With PBEsol, we obtain for Ti2Nb3N5 [C2/m] a volume of 10.0 Å³ per atom.
Calculations on Zn2SnSe2Te [P3m1] (1.5 GPa) with MACE-MPA-0 (machine-learned potential) yield a volume of 26.3 Å³ per atom.